Simulation summary

1. GaInSb2 (space group No. 156), (11-20) slab, d_slab = 4.5 Å: RPBE (remark: doubtful: it includes the strain energy of another functional's geometry) surface energy per unit area 0.18 J m⁻²
2. CdSb2Sn (space group No. 160), (11-20) slab, d_slab = 4.6 Å: DFT (PBE) (remark: doubtful: it includes the strain energy of another functional's geometry) surface energy per unit area 0.26 J m⁻²
3. AlGaNP (space group No. 156), (11-20) slab, d_slab = 3.5 Å: DFT (PBEsol) surface energy per unit area 0.47 J m⁻²
4. HfN3Ti2 (space group No. 164), (10-10) slab, d_slab = 7.9 Å: vdW-DF (remark: doubtful: it includes the strain energy of another functional's geometry) surface energy per unit area 2.59 J m⁻²
5. Pt (space group Fm-3m), (110) surface, 15.2 Å film: r²SCAN+rVV10 (remark: doubtful: it includes the strain energy of another functional's geometry) surface energy per unit area 2.56 J m⁻² [experiment: Pt (Fm-3m): mean surface energy 2.28 J/m² (polycrystal)]
6. PtCdAl4 (space group R-3m), (11-20) surface, 6.4 Å film: DFT (PBEsol) surface energy per unit area 1.20 J m⁻²
7. NbO4Ti (space group No. 65), (100) slab, d_slab = 9.9 Å: DFT-LDA surface energy per unit area 1.17 J m⁻²
8. InMnNi2 (space group No. 225), (110) slab, d_slab = 4.3 Å: DFT (PBEsol) (remark: doubtful: it includes the strain energy of another functional's geometry) surface energy per unit area 1.86 J m⁻²
9. Ti2CrN3 (space group I4/mmm), (110) surface, 4.2 Å film: PET-OMat-S (machine-learned potential) surface energy per unit area 1.06 J m⁻²
10. PdNiGeSi (space group P21/m), (010) surface, 6.9 Å film: DFT (PBEsol) surface energy per unit area 1.66 J m⁻²
11. CdPbSSe (space group No. 160), (11-20) slab, d_slab = 8.1 Å: DFT (PBE) surface energy per unit area 0.34 J m⁻²
12. rock-salt sodium bromide, (110) slab, d_slab = 12.5 Å: r2SCAN meta-GGA (remark: doubtful: it includes the strain energy of another functional's geometry) surface energy per unit area 0.32 J m⁻² [experiment: NaBr (Fm-3m): surface energy 0.178 J/m² ((001) face, extrapolated to 0 K, cleavage or contact angle)]
13. Pb3S2Se (space group No. 71), (001) slab, d_slab = 6.3 Å: DFT-LDA (remark: doubtful: it includes the strain energy of another functional's geometry) surface energy per unit area 0.85 J m⁻²
14. lithium nickelate (space group No. 141), (001) slab, d_slab = 8.3 Å: DFT (PBE) surface energy per unit area 1.17 J m⁻²
15. CuPt-ordered AlInP2, (11-20) slab, d_slab = 16.2 Å: r²SCAN+SOC (remark: doubtful: it includes the strain energy of another functional's geometry) surface energy per unit area 0.81 J m⁻²
16. Sr2N (space group R-3m), (11-20) surface, 3.8 Å film: DFT (PBEsol) surface energy per unit area 0.45 J m⁻²
17. delafossite CuInO2 (space group R-3m), (10-10) surface, 5.7 Å film: DFT-LDA (remark: doubtful: it includes the strain energy of another functional's geometry) surface energy per unit area 1.48 J m⁻²
18. ClIRb2 (space group No. 123), (110) slab, d_slab = 8.8 Å: revPBE+D3(BJ) surface energy per unit area 0.32 J m⁻²
19. β-manganese dioxide (space group No. 136), (100) slab, d_slab = 4.5 Å: DFT (PBEsol) (remark: not the ground state; doubtful: it includes the strain energy of another functional's geometry) surface energy per unit area 1.04 J m⁻²
20. rock-salt lead(II) telluride (space group No. 225), (001) slab, d_slab = 16.4 Å: r2SCAN meta-GGA (remark: doubtful: it includes the strain energy of another functional's geometry) surface energy per unit area 0.23 J m⁻²
21. rock-salt zinc(II) oxide (space group No. 225), (110) slab, d_slab = 6.0 Å: PBEsol+D3(BJ) (remark: doubtful: it includes the strain energy of another functional's geometry) surface energy per unit area 2.27 J m⁻²
22. MgZnO2 (space group R3m), (11-20) surface, 4.9 Å film: PET-OMAD-S (machine-learned potential) surface energy per unit area 1.27 J m⁻²
23. IrLaSi3 (space group No. 107), (100) slab, d_slab = 6.4 Å: RPBE (remark: doubtful: it includes the strain energy of another functional's geometry) surface energy per unit area 1.10 J m⁻²
24. B2N3Sc (space group No. 12), (110) slab, d_slab = 7.6 Å: r2SCAN meta-GGA (remark: doubtful: it includes the strain energy of another functional's geometry) surface energy per unit area 1.33 J m⁻²